Task: estimate the LAK result for Mg₂AsN₃ [Cmc2₁, no. 36] (sheared by +2.25% between the [100] and [001] axes).
Answer: onset energy of strong light absorption (abs. coeff. 10/μm) 5.006 eV, reflectivity R(λ = 589 nm) 12.55 %, n(589 nm) 2.097, imaginary part of the refractive index at 589 nm 0.000, n(193 nm) 2.522 and imaginary part of the refractive index at 193 nm 0.783

Task: estimate the PBE0-1/3 result for Cd₂As₂O₇ (cadmium pyroarsenate) [P1̄, no. 2].
Answer: onset energy of strong light absorption (abs. coeff. 10/μm) 6.580 eV, reflectivity R(λ = 589 nm) 6.734 %, n(589 nm) 1.701, imaginary part of the refractive index at 589 nm 0.000, n(193 nm) 1.998 and imaginary part of the refractive index at 193 nm 0.123

Q: What does DFT-r2SCAN give for pyrite-type GeN₂?
A: The onset energy of strong light absorption (abs. coeff. 10/μm) is 3.970 eV, the reflectivity R(λ = 589 nm) is 20.40 %, the n(589 nm) is 2.648, the imaginary part of the refractive index at 589 nm is 0.000, the n(193 nm) is 3.293 and the imaginary part of the refractive index at 193 nm is 1.514.

Q: What does DFT-HSE06 give for Ca₂ZrPbO₆ [P2₁/c, no. 14] (in the Sr₂ZrPbO₆ lattice)?
A: The onset energy of strong light absorption (abs. coeff. 10/μm) is 3.852 eV, the reflectivity R(λ = 589 nm) is 13.46 %, the n(589 nm) is 2.159, the imaginary part of the refractive index at 589 nm is 0.000, the n(193 nm) is 2.591 and the imaginary part of the refractive index at 193 nm is 0.378.

Task: estimate the DFT-r2SCAN result for high-temperature barium metasilicate (-1.2% (001) biaxial strain).
Answer: onset energy of strong light absorption (abs. coeff. 10/μm) 6.613 eV, reflectivity R(λ = 589 nm) 7.070 %, n(589 nm) 1.724, imaginary part of the refractive index at 589 nm 0.000, n(193 nm) 2.137 and imaginary part of the refractive index at 193 nm 0.097
Experimentally, unstrained BaSiO3 (P212121) has a refractive index of 1.67.

Task: estimate the DFT-HSE06 result for In4PAs2Sb [I-4].
Answer: onset energy of strong light absorption (abs. coeff. 10/μm) 1.952 eV, reflectivity R(λ = 589 nm) 37.91 %, n(589 nm) 4.071, imaginary part of the refractive index at 589 nm 0.715, n(193 nm) 1.254 and imaginary part of the refractive index at 193 nm 2.540

Task: estimate the DFT-r2SCAN result for As₄SnS₈ [F4̄3m, no. 216] (under 4.5 GPa).
Answer: onset energy of strong light absorption (abs. coeff. 10/μm) 1.831 eV, reflectivity R(λ = 589 nm) 37.50 %, n(589 nm) 3.988, imaginary part of the refractive index at 589 nm 0.802, n(193 nm) 1.535 and imaginary part of the refractive index at 193 nm 2.382

Task: estimate the rev-vdW-DF2 result for rhombohedral sulfur [R3̄, no. 148] (-0.75% (112̄0) biaxial strain).
Answer: onset energy of strong light absorption (abs. coeff. 10/μm) 2.621 eV, reflectivity R(λ = 589 nm) 28.40 %, n(589 nm) 3.280, imaginary part of the refractive index at 589 nm 0.069, n(193 nm) 1.752 and imaginary part of the refractive index at 193 nm 0.577
In experiments on unstrained S (orthorhombic sulphur, Fddd), the refractive index is 2.077 (single crystal, at 589 nm, mean of the principal indices).

Q: What does DFT-HSE06 give for LiNbO3-type ZnGeO3 [R3c] (-1.6% biaxial strain in the (11-20) plane)?
A: The onset energy of strong light absorption (abs. coeff. 10/μm) is 5.304 eV, the reflectivity R(λ = 589 nm) is 10.34 %, the n(589 nm) is 1.948, the imaginary part of the refractive index at 589 nm is 0.000, the n(193 nm) is 2.187 and the imaginary part of the refractive index at 193 nm is 0.271.

Task: estimate the DFT-HSE06 result for Ca₂AgCuS₂F₂ [P4̄m2, no. 115] (in the Sr₂AgCuS₂F₂ lattice).
Answer: onset energy of strong light absorption (abs. coeff. 10/μm) 3.945 eV, reflectivity R(λ = 589 nm) 15.99 %, n(589 nm) 2.333, imaginary part of the refractive index at 589 nm 0.014, n(193 nm) 2.318 and imaginary part of the refractive index at 193 nm 1.262

Q: What does DFT (LDA) give for B8 barium oxide?
A: The onset energy of strong light absorption (abs. coeff. 10/μm) is 3.622 eV, the reflectivity R(λ = 589 nm) is 16.12 %, the n(589 nm) is 2.342, the imaginary part of the refractive index at 589 nm is 0.000, the n(193 nm) is 2.195 and the imaginary part of the refractive index at 193 nm is 1.454.
In experiments on BaO (Fm-3m), the refractive index is 1.98 (at 589 nm, made by fusion).

Task: estimate the QSGW result for Xe (xenon) [Im3̄m, no. 229] (under 1 GPa).
Answer: onset energy of strong light absorption (abs. coeff. 10/μm) 10.42 eV, reflectivity R(λ = 589 nm) 4.292 %, n(589 nm) 1.523, imaginary part of the refractive index at 589 nm 0.000, n(193 nm) 1.630 and imaginary part of the refractive index at 193 nm 0.000
Measurements on Xe (solid, Fm-3m) at ambient pressure find a refractive index of 1.49 (40 K).

Task: estimate the DFT-HSE06 result for HfSiC₂ [R3m, no. 160] (uniaxially strained by +2.25% along [0001]).
Answer: onset energy of strong light absorption (abs. coeff. 10/μm) 2.344 eV, reflectivity R(λ = 589 nm) 31.41 %, n(589 nm) 3.533, imaginary part of the refractive index at 589 nm 0.236, n(193 nm) 2.420 and imaginary part of the refractive index at 193 nm 1.592

Q: What does DFT-PBEsol give for Ga₈N₂AsP₃Sb₂ [C2, no. 5]?
A: The onset energy of strong light absorption (abs. coeff. 10/μm) is 1.778 eV, the reflectivity R(λ = 589 nm) is 44.77 %, the n(589 nm) is 4.499, the imaginary part of the refractive index at 589 nm is 1.531, the n(193 nm) is 1.297 and the imaginary part of the refractive index at 193 nm is 2.645.

Task: estimate the DFT-r2SCAN result for BaAlInPo₄ [P4₂22, no. 93].
Answer: onset energy of strong light absorption (abs. coeff. 10/μm) 1.995 eV, reflectivity R(λ = 589 nm) 38.62 %, n(589 nm) 4.104, imaginary part of the refractive index at 589 nm 0.833, n(193 nm) 1.246 and imaginary part of the refractive index at 193 nm 2.032

Q: What does DFT-HSE06 give for Ta₂O₅ (tantalum pentoxide) [C2/m, no. 12] (under 6 GPa)?
A: The onset energy of strong light absorption (abs. coeff. 10/μm) is 4.712 eV, the reflectivity R(λ = 589 nm) is 12.81 %, the n(589 nm) is 2.115, the imaginary part of the refractive index at 589 nm is 0.000, the n(193 nm) is 2.307 and the imaginary part of the refractive index at 193 nm is 0.897.
In experiments on Ta2O5 (phase not stated) at ambient pressure, the refractive index is 2.24 (single crystal, at 514.5 nm).